Calculated properties

SrIn3 in R-3m | r²SCAN | ΔE<sub>f</sub> -0.38 eV per atom
LuRuSn in #129 | r²SCAN | ΔE<sub>f</sub> -0.60 eV per atom
BaIrAsO6 in P312 | HSE | ΔE<sub>f</sub> -1.53 eV per atom
AgAuBa<sub>2</sub>P<sub>2</sub> in #187 | PET-OMat-S (machine-learned potential) | ΔE<sub>f</sub> -0.81 eV per atom
Al<sub>2</sub>Au<sub>2</sub>GaNiTi<sub>3</sub> in #38 | mBEEF (remark: doubtful: it includes the strain energy of another functional's geometry) | ΔE<sub>f</sub> -0.63 eV per atom
MoPtTaZn in #47 | r2SCAN+SOC | ΔE<sub>f</sub> -0.29 eV per atom
Al<sub>4</sub>LiY in #164 | vdW-DF3-opt2 (remark: doubtful: it includes the strain energy of another functional's geometry) | ΔE<sub>f</sub> -0.31 eV per atom
AlMn<sub>3</sub>Sn<sub>2</sub> in #65 | PET-OMat-S (machine-learned potential) (remark: not the ground state) | ΔE<sub>f</sub> 0.08 eV per atom